First-principles data

Calculations on Ti3MoMn4 in P4/mmm with DFT (r2SCAN) yield a Mo-site Vzz of 0.05 ×10²¹ V/m², an EFG asymmetry (Mo) of 0.00, a size of the Mo NMR quadrupolar coupling CQ of 0.024 MHz and a highest ν_NQR(Mo) of 0.007 MHz.
With DFT (r2SCAN), we obtain for BaLaMg2Rh in P4/mmm a CIE 1976 lightness of 75, an a* value of 1, a CIELAB b* (+ yellow, − blue) of 2 and a chroma C* of 3.